DFT results

formula & symmetry & system & functional & remark & result \\
\hline
Zr₂Tc & Cmcm & (001) face & r2SCAN meta-GGA & - & surface formation energy 1.93 J m⁻² \\
TaNb6Ga & Pm-3 & (110) surface & r2SCAN meta-GGA & - & surface formation energy 2.56 J m⁻² \\
Y₂ZrO₅ & Pnma & - & the study of doping limits (r2SCAN, against HSE06's band edges) & - & p-type pinning level E_pin − E_VBM 3.67 eV \\
Al₃TiN₄ & Pm3̄m & - & DFT (PBEsol) & - & E_f -1.35 eV atom⁻¹ \\
NdZnIn & P6₃/mmc & (101̄2) face & r2SCAN meta-GGA & - & vacuum work function 3.44 eV \\
PrZnSbO & P4/nmm & (101) face & r2SCAN meta-GGA & - & surface formation energy 0.74 J m⁻² \\
B2 TiOs & Pm-3m & - & r2SCAN meta-GGA & - & net magnetization 0.00 μB/atom \\
Hf₆N₅ & C2/m & anion: N & r2SCAN meta-GGA & - & energy change on hydrolysis to give NH₃ -2.62 eV per H₂O \\
Gd2Si2O7 & P21/c & - & an estimate of Ce³⁺'s light (r2SCAN+U ΔSCF and a learned potential's force constants, scaled to measurement) & - & estimated Ce³⁺ 5d–4f photoluminescence (PL) energy 3.16 eV \\
Ruddlesden–Popper Sr₄Ti₃O₁₀ & - & point defect Na_Sr & the study of a defect (r2SCAN, against HSE06's band edges) & - & formation energy of the dopant with the Fermi level at midgap 0.28 eV \\
Rb₂SiS₃ & C2/m & - & r2SCAN, without spin-orbit coupling, over all directions & - & electron effective mass m* 1.00 m_0 \\
YNbSi & P4/nmm & (001) surface & r2SCAN meta-GGA & on (001), next to Y & DFT-r2SCAN energy of side-by-side H₂ dissociation products -1.05 eV \\